Calculated properties

LaGaSe2 (#31) by DFT-r2SCAN => heat of formation -1.6 eV atom⁻¹